Calculated properties

HSE06 + spin-orbit coupling predicts that conduction electrons in HgZn2Se3 (space group Cc, #9) has a Seebeck coefficient (1e+18 cm⁻³ doping, 600 K) of -298 uV/K and a Seebeck coefficient (1e+19 cm⁻³ doping, 600 K) of -127 uV/K.

r2SCAN meta-GGA gives CuSnIrS4 (space group Imma, #74) a root-mean-square displacement of copper atoms along a at 298 K of 0.125 angstrom, an rms displacement of Cu along the b axis at 298 K of 0.099 angstrom, an rms thermal displacement of Cu atoms parallel to c at 298 K of 0.108 angstrom, a root-mean-square displacement of tin atoms along a at 298 K of 0.075 angstrom, an rms displacement of Sn along the b axis at 298 K of 0.083 angstrom and an rms thermal displacement of Sn atoms parallel to c at 298 K of 0.074 angstrom.